At the DFT (r2SCAN) level, nitrogen at an interstitial site in Pd-Al compound Pd2Al3 (P-3m1, no. 164) (one host Pd atom pushed out of its lattice position) shows a distance of the N defect from the nearest ideal Pd lattice position of 1.40 Å.